DFT results

Formula; Symmetry; Theory; Magnetic transition temperature from mean-field theory (MFT) [K]; Weiss constant θ [K]; Bandwidth of spin-wave excitations [meV]
Ir₄Ni; R3̄m, no. 166; r²SCAN; 238; 238; 256